Calculated properties

Calculations on a (110) film of CdSnSb2 (about 14 Å thick, with P for the outermost Sb) with r²SCAN yield an ionization energy of 4.85 eV.

With MS1, we obtain for the (100) SnSe3 surface [P2_1/m, #11] (5.6-Å-thick slab) an ionization energy of 4.92 eV.

Calculations on the (11-20) CaMg5P4 surface [P-3m1, #164] (4.2-Å-thick slab) with LDA yield an ionization energy of 4.69 eV.

Calculations on the (010) Li2BrI surface [Cm, #8] (4.3-Å-thick slab) with PBEsol yield an ionization energy of 6.84 eV.

Calculations on the (010) Rb2HOBr surface [P2_1/m, #11] (8.8-Å-thick slab) with r²SCAN yield an ionization energy of 4.95 eV.

Calculations on the (010) wurtzite-derived zinc titanium nitride surface (13.0-Å-thick slab) with PBEsol yield an ionization energy of 4.52 eV.

With HISS, we obtain for Se substituting for Cl in a sheet of ZrBrCl (8.33% Se) (remark: doubtful: the step to a band edge, which was taken from another method's bands, may not hold here) an ionization energy of 4.99 eV.

Calculations on the (110) rock-salt strontium sulphide surface (6.3-Å-thick slab) with MS2 yield an ionization energy of 3.84 eV.

Calculations on the (110) MgZrN2 surface [I4_1/amd, #141] (14.1-Å-thick slab) with HISS yield an ionization energy of 4.72 eV.

Calculations on an ultrathin sheet of Sn3GeSSe7 [Cm, #8] (2 layers thick) with r²SCAN+D3(BJ) (remark: doubtful) yield an ionization energy of 6.15 eV.

With HSEsol, we obtain for an ultrathin sheet of Hf3S3Se2Te (remark: doubtful) an ionization energy of 6.03 eV.

Calculations on an ultrathin sheet of PdSe6I2 [P-1, #2] (thickness 1 layer) with r²SCAN+D3(BJ) yield an ionization energy of 5.75 eV.

Calculations on the (100) Pb3Sn2S3Se2 surface [I4mm, #107] (8.4-Å-thick slab) with HSE06 yield an ionization energy of 4.78 eV.

Calculations on the (11-20) LaYCu2O4 surface [P-3m1, #164] (7.3-Å-thick slab) with PBEsol yield an ionization energy of 3.79 eV.

With PBEsol, we obtain for the (100) RbKSb2S4 surface [C2, #5] (7.6-Å-thick slab) an ionization energy of 4.22 eV.

Calculations on the (100) surface of MgLaNO [Pca21] (11.4 Å film) with AM05 yield an ionization energy of 3.23 eV.